r2SCAN+U gives Rb2NiPtF6 (I4/mmm) a total magnetic moment per atom of 0.00 μ_B/atom.

r²SCAN gives CsGaTeS (Immm, orthorhombic) a total magnetic moment per atom of 0.00 μ_B/atom.

r²SCAN gives Sr(OCN)$_2$ (Fdd2, orthorhombic) a total magnetic moment per atom of 0.00 μ_B/atom.

r2SCAN+rVV10 predicts that SrSnS$_2$ (P2$_1$/c, monoclinic) has a total magnetic moment per atom of 0.00 μ_B/atom.